PBE run on Mg6Mn16Ge6Si in Fm-3m finished: ΔH_f = -0.07 eV per atom
PET-OMat-S (machine-learned potential) run on NbTaSi2 in Pmmm finished: ΔH_f = -0.26 eV per atom
PET-OMat-S (machine-learned potential) run on Zn2SeTe in Pmmm finished: incompressibility = 65 GPa
PBEsol run on YAlO3 in R32 (remark: doubtful) finished: directionally averaged hole effective mass (harmonic mean) = 1.675 m_e
HSE06 run on Sr2TiSnO6 in I4/m, at 4 GPa finished: theoretical lowest direct bandgap = 4.688 eV
MACE-MPA-0 (machine-learned potential) run on Cd2GeSiO6 in R3 finished: elastic modulus C44 = 28.56 GPa, Voigt-Reuss-Hill Poisson ratio ν_VRH = 0.340, longitudinal wave speed c_L in a polycrystal = 6.016 km/s, S-wave velocity of the polycrystalline material = 2.965 km/s, elastic-constant Debye temperature T_D = 442.0 K
r2SCAN run on KRbInLiCl6 in F-43m finished: theoretical density = 2.951 g/cm3, average nearest-neighbor distance = 2.729 Å, cell length a = 10.11 Å, ⟨d⟩ from the Li site to its 6 NNs = 2.539 Å
PBE+U run on PbMgS2 in P3m1 finished: volume per atom = 28.8 Å³ per atom
PBEsol run on MgCdZnO3 in P3m1, -2% (0001) biaxial strain finished: volume per atom = 10.4 Å³ per atom
HSE06 run on ScSbSe2Te, nanosheet, ε_biax = +0.5% in plane (remark: doubtful) finished: EA = 3.85 eV
PBEsol run on HfNbSe3Te, nanosheet (remark: doubtful) finished: E_vac − E_F = 4.70 eV
PET-OMat-S (machine-learned potential) run on Nb2Cr2CN in P4mm finished: shear modulus (VRH average) = 135.9 GPa, isotropic Young's modulus in the Voigt–Reuss–Hill (VRH) scheme = 345.6 GPa, elastic modulus C11 = 405.4 GPa, elastic modulus C12 = 210.9 GPa, elastic modulus C13 = 145.1 GPa, elastic modulus C33 = 458.4 GPa